Simulation summary

HSE06 on r2SCAN+rVV10 geometries predicts that monoclinic (P21/c) ZrO2 with Y on 3.12% of the cation sites and Cl on 1.56% of the anion sites (stress-free, one quasi-random Zr31YO63Cl cell) (remark: not checked against measurements) has a highest occupied level relative to that of the polar Pca2_1 phase, aligned at the anions of -0.07 eV and a conduction-band-minimum shift from the polar Pca21 phase's value, anion-aligned of -0.17 eV.
HSE06 on r2SCAN+rVV10 geometries predicts that antipolar Pbca-Hf0.25Zr0.75O2 with 3.12% of the host cations replaced by germanium (zero pressure, one Zr24Hf7GeO64 SQS) (remark: not checked against measurements) has a highest occupied level relative to that of the polar Pca2_1 phase, aligned at the anions of 0.04 eV and a conduction-band-minimum shift from the polar Pca21 phase's value, anion-aligned of -0.35 eV.
HSE06 on r2SCAN+rVV10 geometries predicts that monoclinic (P21/c) ZrO2 with Mg on 3.12% of the cation sites and Nb on 6.25% of the cation sites (stress-free, one quasi-random Zr29Nb2MgO64 cell) (remark: not checked against measurements) has a highest occupied level relative to that of the polar Pca2_1 phase, aligned at the anions of -0.02 eV and a conduction-band-minimum shift from the polar Pca21 phase's value, anion-aligned of -0.09 eV.
HSE06 on r2SCAN+rVV10 geometries predicts that (Sc, V) co-doped monoclinic ZrO2 (P21/c) with 6.25% Sc and 6.25% V on the cation sites (zero pressure, one Zr28Sc2V2O64 SQS) (remark: not checked against measurements) has a highest occupied level relative to that of the polar Pca2_1 phase, aligned at the anions of 0.05 eV and a conduction-band-minimum shift from the polar Pca21 phase's value, anion-aligned of -0.01 eV.
HSE06 on r2SCAN+rVV10 geometries gives P21/c Hf0.5Zr0.5O2 co-doped with 6.25% Sc on the cation sublattice and 3.12% Cl on the anion sublattice (zero pressure, one Hf15Zr15Sc2O62Cl2 SQS) (remark: not checked against measurements) a highest occupied level relative to that of the polar Pca2_1 phase, aligned at the anions of 0.03 eV and a conduction-band-minimum shift from the polar Pca21 phase's value, anion-aligned of -0.06 eV.
HSE06 on r2SCAN+rVV10 geometries predicts that monoclinic (P21/c) Hf0.25Zr0.75O2 with Ti on 3.12% of the cation sites (stress-free, one quasi-random Zr24Hf7TiO64 cell) (remark: not checked against measurements) has a highest occupied level relative to that of the polar Pca2_1 phase, aligned at the anions of 0.01 eV and a conduction-band-minimum shift from the polar Pca21 phase's value, anion-aligned of -0.01 eV.
HSE06 on r2SCAN+rVV10 geometries predicts that antipolar Pbca-HfO2 with 3.12% of the host cations replaced by calcium and 6.25% by niobium (zero pressure, one Hf29Nb2CaO64 SQS) (remark: not checked against measurements) has a highest occupied level relative to that of the polar Pca2_1 phase, aligned at the anions of -0.07 eV and a conduction-band-minimum shift from the polar Pca21 phase's value, anion-aligned of 0.01 eV.
HSE06 on r2SCAN+rVV10 geometries predicts that antipolar orthorhombic (Pbca) Hf0.5Zr0.5O2 with Se on 3.12% of the anion sites (stress-free, one quasi-random Hf16Zr16O62Se2 cell) (remark: not checked against measurements) has a highest occupied level relative to that of the polar Pca2_1 phase, aligned at the anions of 0.00 eV and a conduction-band-minimum shift from the polar Pca21 phase's value, anion-aligned of -0.10 eV.
HSE06 on r2SCAN+rVV10 geometries predicts that tetragonal (P42/nmc) Hf0.75Zr0.25O2 with Gd on 12.5% of the cation sites and compensating vacancies on 3.12% of the O sites (stress-free, one quasi-random Hf21Zr7Gd4O62 cell) (remark: not checked against measurements; nearer to cubic than to tetragonal; 4f levels left out) has a highest occupied level relative to that of the polar Pca2_1 phase, aligned at the anions of -0.01 eV and a conduction-band-minimum shift from the polar Pca21 phase's value, anion-aligned of 0.39 eV.
HSE06 on r2SCAN+rVV10 geometries predicts that antipolar Pbca-ZrO2 with 6.25% of the host cations replaced by barium and 12.5% by tantalum (zero pressure, one Zr26Ta4Ba2O64 SQS) (remark: not checked against measurements) has a highest occupied level relative to that of the polar Pca2_1 phase, aligned at the anions of 0.05 eV and a conduction-band-minimum shift from the polar Pca21 phase's value, anion-aligned of -0.14 eV.
HSE06 on r2SCAN+rVV10 geometries gives (Ge, Ti) co-doped monoclinic ZrO2 (P21/c) with 3.12% Ge and 3.12% Ti on the cation sites (zero pressure, one Zr30GeTiO64 SQS) (remark: not checked against measurements) a highest occupied level relative to that of the polar Pca2_1 phase, aligned at the anions of 0.04 eV and a conduction-band-minimum shift from the polar Pca21 phase's value, anion-aligned of 0.05 eV.
HSE06 on r2SCAN+rVV10 geometries gives (Ba, Ta) co-doped monoclinic HfO2 (P21/c) with 6.25% Ba and 12.5% Ta on the cation sites (zero pressure, one Hf26Ta4Ba2O64 SQS) (remark: not checked against measurements) a highest occupied level relative to that of the polar Pca2_1 phase, aligned at the anions of -0.29 eV and a conduction-band-minimum shift from the polar Pca21 phase's value, anion-aligned of 0.14 eV.
HSE06 on r2SCAN+rVV10 geometries gives Eu:ZrO2 in the antipolar Pbca phase, 6.25 cation% Eu, with compensating V_O on 1.56% of O sites (zero pressure, one Zr30Eu2O63 SQS) (remark: not checked against measurements; 4f levels left out) a highest occupied level relative to that of the polar Pca2_1 phase, aligned at the anions of -0.10 eV and a conduction-band-minimum shift from the polar Pca21 phase's value, anion-aligned of -0.25 eV.
HSE06 on r2SCAN+rVV10 geometries predicts that (Al, Y)-codoped Pbcn HfO2 with 3.12% Al and 3.12% Y on the cation sublattice and 1.56% compensating vacancies on the O sublattice (zero pressure, one Hf30AlYO63 SQS) (remark: not checked against measurements) has a highest occupied level relative to that of the polar Pca2_1 phase, aligned at the anions of -0.32 eV and a conduction-band-minimum shift from the polar Pca21 phase's value, anion-aligned of 0.03 eV.
HSE06 on r2SCAN+rVV10 geometries predicts that Hf0.5Zr0.5O2:Tm (18.8 cat%) in the monoclinic P21/c phase with compensating V_O on 4.69% of sites (zero pressure, one Hf13Zr13Tm6O61 SQS) (remark: not checked against measurements; the polar phase is strongly distorted; 4f levels left out) has a highest occupied level relative to that of the polar Pca2_1 phase, aligned at the anions of -0.03 eV and a conduction-band-minimum shift from the polar Pca21 phase's value, anion-aligned of 0.23 eV.
HSE06 on r2SCAN+rVV10 geometries predicts that (Sc, Mo) co-doped monoclinic ZrO2 (P21/c) with 12.5% Sc and 6.25% Mo on the cation sites (zero pressure, one Zr26Sc4Mo2O64 SQS) (remark: not checked against measurements) has a highest occupied level relative to that of the polar Pca2_1 phase, aligned at the anions of 0.00 eV and a conduction-band-minimum shift from the polar Pca21 phase's value, anion-aligned of -0.03 eV.